Compound	System	Method	Remark	Result
hcp Ru(0001) / one sheet of 2H-TaS2 / hcp Ru(0001) junction	listed from the bottom up, matched at 13:9:13 surface cells, strained by up to 1.3%, each crystal's close-packed rows turned from the last one's by 14° then 14°, taking the sheet's zigzag rows	r2SCAN+rVV10	the same calculation in r2SCAN missed its lab check; an idealized interface	work of adhesion (between the 2H-TaS2 and the upper Ru) 2.16 J/m²
the fcc Rh(111) / CsCl-type IrAl(110) junction	listed from the bottom up, matched at 10:5 surface cells, strained by up to 2.7%, close-packed rows parallel	r2SCAN meta-GGA	this method missed its lab check; an idealized interface; it has moments that may be an artifact	Wad (IrAl on Rh) 3.99 J m-2
Al-terminated θ-CuAl2(110) / CsCl-type IrAl(110) junction	stacking from bottom to top, 5:8 coincidence cell, strain ≤ 0.1%, close-packed rows rotated by 22° from one crystal to the next	r2SCAN meta-GGA	this method missed its lab check; an idealized interface; a lower structure may exist	work of adhesion (W_adh) between the lower CuAl2 slab and the upper IrAl slab 2.68 J m-2
fcc Rh(111) / Si-terminated fluorite NiSi2(111) junction	stacking from bottom to top, 13:7 coincidence cell, strain ≤ 2%, close-packed rows rotated by 5° from one crystal to the next	RPBE	the same calculation in r2SCAN missed its lab check; an idealized interface	Wad (NiSi2 on Rh) 3.13 J m-2
coincidence interface of Rh(111) with N-terminated WC-type TaN(0001)	16:13 surface unit cells, twist angle 13.9°, in-plane strain in TaN of 1.5% and 1.5%	r2SCAN meta-GGA	this method missed its lab check; an idealized interface; the parted face is only metastable	interfacial adhesion energy 2.57 J m-2
the hcp Ru(0001) / D022 Al3Ti(112) junction	listed from the bottom up, matched at 13:3 surface cells, strained by up to 2%, each crystal's close-packed rows turned from the last one's by 21°	RPBE	the same calculation in r2SCAN missed its lab check; an idealized interface	Wad (Al3Ti on Ru) 3.49 J m-2
bcc Mo/B20 PtAl interface with Mo(110) ∥ PtAl(001) as the contact planes	stacking from bottom to top, 20:6 coincidence cell, strain ≤ 1%, close-packed rows rotated by 6° from one crystal to the next	DFT (PBEsol)	the same calculation in r2SCAN missed its lab check; an idealized interface	Wad (PtAl on Mo) 3.23 J m-2
bcc Mo(110) / D023 Al3Zr(114) junction	stacking from bottom to top, 16:2 coincidence cell, strain ≤ 1.9%, close-packed rows rotated by 15° from one crystal to the next	r2SCAN meta-GGA	this method missed its lab check; an idealized interface	Wad (Al3Zr on Mo) 3.53 J m-2
bcc Mo/C40 NbSi2 interface with Mo(110) ∥ NbSi2(0001) as the contact planes	stacking from bottom to top, 11:4 coincidence cell, strain ≤ 2.4%, close-packed rows rotated by 11° from one crystal to the next	DFT (PBEsol)	the same calculation in r2SCAN missed its lab check; an idealized interface	Wad (NbSi2 on Mo) 4.49 J m-2
3-atomic-layer Ta-terminated rock-salt TaN(111) interlayer between two C11b-type MoSi2(110) slabs	stack listed bottom to top, 3:7:3 surface unit cells, maximum strain 3.3%, twist between close-packed rows of successive crystals 19° then 19°	r2SCAN meta-GGA	this method missed its lab check; an idealized interface	work of adhesion, TaN and upper MoSi2 4.85 J m-2
bcc W(110)/hcp Ti(0001) (7 ML)/bcc W(110) junction	listed bottom to top, 15:14:15 surface-cell match, strain ≤ 1.3%, close-packed rows parallel	DFT (PBEsol)	the same calculation in r2SCAN missed its lab check; an idealized interface	Wad of the Ti/upper W interface 5.39 J m-2
hcp Ru(0001) / I4/mmm Pt2Si(112) junction	stacking listed from the bottom, 15:4 coincidence supercell, up to 1.9% strain, close-packed rows aligned	r2SCAN meta-GGA	this method missed its lab check; an idealized interface	Wad (Pt2Si on Ru) 3.38 J m-2